Calculated properties

Calculations on monoclinic BYF (space group C2/m, #12) with r²SCAN+rVV10 yield a shear modulus of 39 GPa and a Young's modulus of 104 GPa.
With r²SCAN+rVV10, we obtain for tetragonal SrPd₂Zn₂ (space group I4/mmm, #139) a shear modulus of 22 GPa and a Young's modulus of 62 GPa.